Simulation summary

At the r2SCAN meta-GGA level, LaTaN3 [Cm] (remark: signs depend on the cell's orientation) shows a d11 (SHG) of -34.3 pm/V, a d31 (SHG) of -24.6 pm/V, a d12 (SHG) of -23.9 pm/V, a d13 (SHG) of -23.7 pm/V, a d32 (SHG) of -7.33 pm/V and a d33 (SHG) of -7.06 pm/V.
At the r2SCAN meta-GGA level, SrLaAl3O7 [Cmm2] (remark: signs depend on the cell's orientation) shows a d31 (SHG) of 0.17 pm/V, a d32 (SHG) of -0.15 pm/V and a d33 (SHG) of -0.07 pm/V.
According to r2SCAN meta-GGA, KIO3 [R3c] (remark: signs depend on the cell's orientation) has a d31 (SHG) of -7.50 pm/V, a d33 (SHG) of -7.34 pm/V and a d22 (SHG) of -4.61 pm/V.
According to r2SCAN meta-GGA, BaZn(BO3)F [P-6] (remark: signs depend on the cell's orientation) has a d11 (SHG) of 1.83 pm/V and a d22 (SHG) of 0.82 pm/V.